Within r2SCAN+rVV10, the rhombohedral BiOCl (0001) surface (R-3m) is found to have an ionisation energy of 7.8 eV.